Computed values

Al in #225, (111) cleavage through a layer of substitutional P on Al sites, 3.63 P atoms/nm² (1 per 4 primitive surface cells), charge-neutral supercell, cleaved between atomic layers 2.30 Å apart by r²SCAN -> traction at a rigid opening displacement of 0.25 Å 9.36 GPa, traction at a rigid opening displacement of 0.45 Å 11.7 GPa, traction at a rigid opening displacement of 0.5 Å 11.7 GPa, traction at a rigid opening displacement of 0.65 Å 11.2 GPa, traction at a rigid opening displacement of 0.9 Å 9.10 GPa, traction at a rigid opening displacement of 1.4 Å 5.48 GPa